Computed values

compound, symmetry, system, method, remark, average vF [10⁵ m/s]
ordered Si₀.₅Ge₀.₅, P6₃/mmc, in the SiSn lattice, revPBE, doubtful, 9.967